- B-tantalum pentoxide, substitutional silicon impurity at the oxygen site, Wyckoff site 4e with 2 Ta neighbors at an average distance of 1.91 Å, chemical potentials set to those of the pure elements: HSE06 (remark: not converged with the cell's size; not checked against measurements) formation energy in the +1 charge state with the Fermi level at the valence band maximum 3.42 eV
- rutile magnesium fluoride [P42/mnm], substitutional zinc impurity at the magnesium site, under the most favourable growth conditions for the dopant, Δμ_Zn = 0 eV and Δμ_Mg = -3.72 eV relative to the elemental phases: r2SCAN with HSE06 band edges + a polaron self-interaction correction (remark: not checked against measurements) formation energy in the +1 charge state with the Fermi level at the valence band maximum -2.12 eV
- zinc selenide, substitutional silicon impurity at the selenium site, under the most favourable growth conditions for the dopant, Δμ_Si = 0 eV and Δμ_Se = -1.7 eV relative to the elemental phases: r2SCAN with HSE06 band edges + a polaron self-interaction correction (remark: not checked against measurements) formation energy in the -1 charge state with the Fermi level at the valence band maximum 3.79 eV, energy of defect formation with the Fermi level at the gap centre 2.58 eV
- zinc-blende GaAs [F-43m], interstitial W, in the growth that favours it most, with chemical potentials relative to the elements of 0 eV for W: r2SCAN with HSE06 band edges (remark: a lower state may be missing; not checked against measurements) formation energy in the +2 charge state with the Fermi level at the valence band maximum 3.94 eV, formation energy in the +1 charge state with the Fermi level at the valence band maximum 4.34 eV, formation energy in the 0 charge state with the Fermi level at the valence band maximum 5.17 eV, energy of defect formation with the Fermi level at the gap centre 5.01 eV
- α-SnO [P4/nmm], Ta on Sn's site, in the growth that favours it most, with chemical potentials relative to the elements of -3.77 eV for Ta and 0 eV for Sn: r2SCAN+rVV10 with HSE06 band edges + a hydrogenic model with r2SCAN's band mass (remark: an unsure finite-size correction; not checked against measurements) formation energy in the 0 charge state with the Fermi level at the valence band maximum 3.66 eV
- rutile SnO2 [P42/mnm], K on Sn's site, in the growth that favours it most, with chemical potentials relative to the elements of -2.36 eV for K and -3.41 eV for Sn: r2SCAN with HSE06 band edges (remark: an unsure finite-size correction; not checked against measurements) formation energy in the -3 charge state with the Fermi level at the valence band maximum 13.54 eV
- indium phosphide, substitutional cobalt impurity at the indium site, under the most favourable growth conditions for the dopant, Δμ_Co = -0.38 eV and Δμ_In = 0 eV relative to the elemental phases: r2SCAN+rVV10 with HSE06 band edges (remark: not checked against measurements) formation energy in the +2 charge state with the Fermi level at the valence band maximum 2.23 eV, formation energy in the 0 charge state with the Fermi level at the valence band maximum 2.26 eV, formation energy in the -1 charge state with the Fermi level at the valence band maximum 2.45 eV, formation energy in the -2 charge state with the Fermi level at the valence band maximum 4.28 eV, energy of defect formation with the Fermi level at the gap centre 1.74 eV
- zincblende silicon carbide, substitutional beryllium impurity at the carbon site, under the most favourable growth conditions for the dopant, Δμ_Be = -0.13 eV and Δμ_C = -0.59 eV relative to the elemental phases: r2SCAN with HSE06 band edges (remark: an unsure finite-size correction; not checked against measurements) formation energy in the +4 charge state with the Fermi level at the valence band maximum 1.21 eV, formation energy in the +3 charge state with the Fermi level at the valence band maximum 2.00 eV
- 3R-molybdenum disulfide [R3m], substitutional tin impurity at the molybdenum site, under the most favourable growth conditions for the dopant, Δμ_Sn = -0.52 eV and Δμ_Mo = -1.93 eV relative to the elemental phases: r2SCAN+rVV10 with HSE06 band edges (remark: not checked against measurements) formation energy in the +1 charge state with the Fermi level at the valence band maximum 4.08 eV, formation energy in the 0 charge state with the Fermi level at the valence band maximum 3.97 eV, formation energy in the -1 charge state with the Fermi level at the valence band maximum 4.33 eV, formation energy in the -2 charge state with the Fermi level at the valence band maximum 5.25 eV, energy of defect formation with the Fermi level at the gap centre 3.62 eV
- zincblende Ge0.5Si0.5, substitutional antimony impurity at the silicon site, under the most favourable growth conditions for the dopant, Δμ_Sb = 0 eV and Δμ_Si = 0 eV relative to the elemental phases: r2SCAN with HSE06 band edges + a hydrogenic model with r2SCAN's band mass (remark: not checked against measurements) formation energy in the 0 charge state with the Fermi level at the valence band maximum 1.24 eV
- beta-silicon nitride, substitutional tantalum impurity at the silicon site, under the most favourable growth conditions for the dopant, Δμ_Ta = -1.67 eV and Δμ_Si = -1.6 eV relative to the elemental phases: r2SCAN with HSE06 band edges (remark: not checked against measurements) formation energy in the +1 charge state with the Fermi level at the valence band maximum -0.31 eV, formation energy in the 0 charge state with the Fermi level at the valence band maximum 2.88 eV, formation energy in the -1 charge state with the Fermi level at the valence band maximum 7.25 eV, formation energy in the -2 charge state with the Fermi level at the valence band maximum 12.45 eV, energy of defect formation with the Fermi level at the gap centre 2.57 eV
- gallium phosphide, substitutional silicon impurity at the gallium site, each chemical potential set to the energy per atom of the pure element: HSE06 (remark: not converged with the cell's size; not checked against measurements) formation energy in the 0 charge state with the Fermi level at the valence band maximum 1.91 eV
- cubic SrTiO3 [Pm-3m], Al on Ti's site, in the growth that favours it most, with chemical potentials relative to the elements of -6.88 eV for Al and -8.87 eV for Ti: r2SCAN with HSE06 band edges (remark: not checked against measurements) formation energy in the -1 charge state with the Fermi level at the valence band maximum 1.57 eV, energy of defect formation with the Fermi level at the gap centre -0.09 eV
- cubic BAs [F-43m], interstitial Al, in the growth that favours it most, with chemical potentials relative to the elements of -1.25 eV for Al: r2SCAN with HSE06 band edges (remark: a lower state may be missing; an unsure finite-size correction; not checked against measurements) formation energy in the +3 charge state with the Fermi level at the valence band maximum 5.57 eV
- cristobalite-like germanium diselenide [I-42d], substitutional nitrogen impurity at the selenium site, under the most favourable growth conditions for the dopant, Δμ_N = -1.03 eV and Δμ_Se = -0.42 eV relative to the elemental phases: r2SCAN+rVV10 with HSE06 band edges + a polaron self-interaction correction (remark: not checked against measurements) formation energy in the 0 charge state with the Fermi level at the valence band maximum 3.08 eV
- ordered Hf0.5Zr0.5O2 [P-1], substitutional germanium impurity at the hafnium site, ordered alloy, under the most favorable growth conditions for the defect, Δμ_Ge = -3.38 eV and Δμ_Hf = -9.21 eV relative to the elemental phases: r2SCAN with HSE06 band edges (remark: not checked against measurements) formation energy in the +2 charge state with the Fermi level at the valence band maximum -0.09 eV, formation energy in the 0 charge state with the Fermi level at the valence band maximum 1.37 eV, formation energy in the -1 charge state with the Fermi level at the valence band maximum 5.32 eV, formation energy in the -2 charge state with the Fermi level at the valence band maximum 8.82 eV, energy of defect formation with the Fermi level at the gap centre 1.37 eV
- PZT 50/50 [R3m], substitutional carbon impurity at the lead site, Wyckoff 3a site with 9 O neighbours, mean distance 2.77 Å, under the most favourable growth conditions, Δμ_C = -0.09 eV and Δμ_Pb = 0 eV relative to the elemental phases: r2SCAN with HSE06 band edges (remark: an unsure finite-size correction; not checked against measurements) formation energy in the -4 charge state with the Fermi level at the valence band maximum 15.53 eV
- aluminum antimonide, substitutional germanium impurity at the antimony site, under the most favourable growth conditions for the dopant, Δμ_Ge = 0 eV and Δμ_Sb = -0.48 eV relative to the elemental phases: r2SCAN+rVV10 with HSE06 band edges + a hydrogenic model with r2SCAN's band mass (remark: not checked against measurements) formation energy in the 0 charge state with the Fermi level at the valence band maximum 0.92 eV
- boron nitride [F-43m], phosphorus in an interstitial position, under the most favourable growth conditions for the dopant, Δμ_P = 0 eV relative to the elemental phase: r2SCAN with HSE06 band edges (remark: a lower state may be missing; the guest may have taken a host atom's site; not checked against measurements) formation energy in the +1 charge state with the Fermi level at the valence band maximum 11.85 eV, energy of defect formation with the Fermi level at the gap centre 14.74 eV
- indium nitride, tungsten in an interstitial position, at Δμ(W) = -1.09 eV vs. the element: r2SCAN with HSE06 band edges (remark: an unsure finite-size correction; a lower state may be missing; not checked against measurements) formation energy in the +5 charge state with the Fermi level at the valence band maximum 0.56 eV, formation energy in the +4 charge state with the Fermi level at the valence band maximum 1.00 eV
- InAl7N8 [Cm], Ni on Al's site, an ordered alloy, on the 2a site with 4 N neighbours at a mean 1.91 Å, with chemical potentials relative to the elements of -0.6 eV for Ni and -3.06 eV for Al: r2SCAN with HSE06 band edges (remark: an unsure finite-size correction; not checked against measurements) formation energy in the -3 charge state with the Fermi level at the valence band maximum 14.61 eV
- polar orthorhombic zirconia, substitutional tantalum impurity at the zirconium site, under the most favourable growth conditions for the dopant, Δμ_Ta = -0.09 eV and Δμ_Zr = -2.61 eV relative to the elemental phases: r2SCAN with HSE06 band edges (remark: not checked against measurements) formation energy in the +1 charge state with the Fermi level at the valence band maximum -3.86 eV, formation energy in the 0 charge state with the Fermi level at the valence band maximum 0.79 eV, formation energy in the -1 charge state with the Fermi level at the valence band maximum 5.68 eV, energy of defect formation with the Fermi level at the gap centre -1.11 eV
- 2H-WSe2 [P63/mmc], Li on W's site, in the growth that favours it most, with chemical potentials relative to the elements of -2.13 eV for Li and -1.83 eV for W: r2SCAN+rVV10 with HSE06 band edges (remark: not checked against measurements) formation energy in the +1 charge state with the Fermi level at the valence band maximum 3.33 eV, formation energy in the -2 charge state with the Fermi level at the valence band maximum 4.79 eV, formation energy in the -3 charge state with the Fermi level at the valence band maximum 6.37 eV
- polar orthorhombic hafnium oxide [Pca21], silicon in an interstitial position, each chemical potential set to the energy per atom of the pure element: HSE06 (remark: a lower state may be missing; the guest may have taken a host atom's site; not checked against measurements) formation energy in the -4 charge state with the Fermi level at the valence band maximum 27.12 eV